Simulation summary

We ran DFT (PBEsol) on the band of the Ge-Si stretch of SiH bonded to two Cl and Ge (mixed with the skeletal bend at SiH bonded to two Cl and Ge; one mode per cell) at the reacting site after the step SiH2Cl2(g) → SiHCl2* + H* (at the two atoms of one dimer (bare Ge and bare Ge)) on bare silicon (001) surface with a 2×1 reconstruction (2.4 nm² surface cell) (remark: the product may have lower forms) and found that its average interatomic distance in the bonds that stretch is 2.367 Å.
When the band of the symmetric C-H stretch of CH3 bonded to Si (one mode per cell) at the reacting site after the step N-H* + SiMe2(NMe2)2 → N-SiMe(NMe2)2* + CH4 on β-Si3N4(0001) (NH2: 6.0 nm⁻², NH: 6.0 nm⁻²) (1.5 nm² surface cell) is calculated with rev-vdW-DF2 (remark: the product may have lower forms), the average interatomic distance in the bonds that stretch is 1.104 Å.
When the band of the O-H stretch of hydrogen-bonded OH bonded to Si (the lower in wavenumber of 2 such; one mode per cell) at the reacting site after the step O-H* + Mo(NtBu)2(NMe2)2 → O-Mo(NtBu)2(NMe2)* + HNMe2 on α-cristobalite SiO2(101) with 4.9 single silanols per nm² (1.6 nm² cell) is calculated with rev-vdW-DF2 (remark: the product may have lower forms), the average interatomic distance in the bonds that stretch is 1.009 Å.
We ran r2SCAN+rVV10 on the band of the O-H stretch of OH bonded to Al (one mode per cell) at the reacting site before the step O-H* + SiMe3(NMe2) → O-SiMe3* + HNMe2 on amorphous Al2O3 slab bearing 7.2 OH per square nanometer of surface (1.1 nm² surface cell) (remark: one small patch, and a learned potential made the glass) and found that its average interatomic distance in the bonds that stretch is 0.956 Å and its Cartesian force constant of the bonded pair projected onto the bond axis is 52.2 eV/Å².
When the band of the C-C stretch of CH bonded to two C (mixed with the bend of CH bonded to two C; the highest in wavenumber of 3 such; 2 modes per cell) at the reacting site after the step OH* + aniline → NHPh* + H2O on hydroxylated monoclinic HfO2(-111) slab carrying 2.3 bridging and 2.3 terminal OH groups per square nanometer (1.3 nm² surface cell) is calculated with DFT (PBEsol) (remark: the product may have lower forms), the average interatomic distance in the bonds that stretch is 1.398 Å.